At the DFT-PBEsol level, MgTi2Ir3 (P4/mmm) shows a bulk modulus B of 182 GPa.
At the PET-OMAD-S (machine-learned potential) level, TiInSi (Cmcm) shows a bulk modulus B of 107 GPa.
According to DFT-PBEsol, MgNbZn2 (Fm-3m) has a bulk modulus B of 107 GPa.
According to DFT-PBEsol, Hf2SnSb3 (P-4m2) has a bulk modulus B of 97 GPa.
According to DFT-PBEsol, BaMgPF (P4/nmm) has a bulk modulus B of 52 GPa.
At the DFT-PBEsol level, Cs2Sr2BiAs (P4mm) shows a bulk modulus B of 16 GPa.
Experiment gives BeSe (zincblende, F-43m) a bulk modulus of 92 GPa. At the DFT (r2SCAN) level, BeSe (beryllium selenide) (P42/mnm) shows a bulk modulus B of 74 GPa.
At the MACE-MPA-0 (machine-learned potential) level, HfGaAl (P4/nmm) shows a bulk modulus B of 110 GPa.